Simulation summary

When Bi2Sb2Te3 (R-3m) is calculated with r2SCAN+D4, the ⟨γ⟩_Wulff is 0.29 J/m2, the relative area of the most exposed facet family in the Wulff construction is 48 %, the ECS flatness is 2.44, the crystal elongation from the Wulff construction is 1 and the energy of formation for a particle 5 nanometres in size is -0.082 eV atom⁻¹.
When Zr3O (Imma) is calculated with r2SCAN, the ⟨γ⟩_Wulff is 1.89 J/m2, the relative area of the most exposed facet family in the Wulff construction is 23 %, the ECS flatness is 1.05, the crystal elongation from the Wulff construction is 1.01, the sphericity of the Wulff shape is 0.96 and the energy of formation for a particle 5 nanometres in size is -1.248 eV atom⁻¹.
We ran r2SCAN on YLaO2 (P4mm, No. 99) and found that its ⟨γ⟩_Wulff is 0.72 J/m2, its ECS flatness is 1.22, its crystal elongation from the Wulff construction is 1 and its energy of formation for a particle 5 nanometres in size is -2.968 eV atom⁻¹.
We ran r2SCAN+rVV10 on diaspore-type scandium oxide hydroxide and found that its ⟨γ⟩_Wulff is 1.26 J/m2, its relative area of the most exposed facet family in the Wulff construction is 30 %, its ECS flatness is 1.2, its crystal elongation from the Wulff construction is 1.03, its sphericity of the Wulff shape is 0.93 and its energy of formation for a particle 5 nanometres in size is -2.763 eV atom⁻¹.
We ran r2SCAN+rVV10 on RuNaRb2Br6 (I4/m, No. 87) and found that its ⟨γ⟩_Wulff is 0.29 J/m2, its relative area of the most exposed facet family in the Wulff construction is 36 %, its ECS flatness is 1, its crystal elongation from the Wulff construction is 1.04, its sphericity of the Wulff shape is 0.95 and its energy of formation for a particle 5 nanometres in size is -1.241 eV atom⁻¹.
We ran PBEsol on Sn2Hf5B8 (P-6m2, No. 187) and found that its ⟨γ⟩_Wulff is 1.47 J/m2, its relative area of the most exposed facet family in the Wulff construction is 64 %, its ECS flatness is 3.44, its crystal elongation from the Wulff construction is 1, its sphericity of the Wulff shape is 0.72 and its energy of formation for a particle 5 nanometres in size is -0.718 eV atom⁻¹.
We ran r2SCAN+rVV10 on BaSe3S4 (P3, No. 143) and found that its ⟨γ⟩_Wulff is 0.20 J/m2, its ECS flatness is 1 and its energy of formation for a particle 5 nanometres in size is -0.540 eV atom⁻¹.
When calcite-type indium orthoborate (R-3c, No. 167) is calculated with r2SCAN, the ⟨γ⟩_Wulff is 1.00 J/m2, the relative area of the most exposed facet family in the Wulff construction is 75 %, the ECS flatness is 1.34, the crystal elongation from the Wulff construction is 1, the sphericity of the Wulff shape is 0.88 and the energy of formation for a particle 5 nanometres in size is -2.198 eV atom⁻¹.